Calculated properties

atomic N adsorbed on GaN(10-10), with one OH on each top Ga and one H on each top N, areal density of adsorbates: 1.01 nm⁻²
functional: r²SCAN+rVV10
remark: at best metastable, as a reacted form is lower in r2SCAN+rVV10; a bond of the surface opens
shortest adsorbate–surface N–Ga distance: 1.87 Å
nearest adsorbate N–surface N bond distance: 1.38 Å